* TiMo3W2PtIr in Pm: PBEsol enthalpy of formation -0.2 eV/atom
* Ca-Ir-In compound CaIrIn₂ in #63: PET-MAD-S 1.6 (machine-learned potential) enthalpy of formation -0.6 eV/atom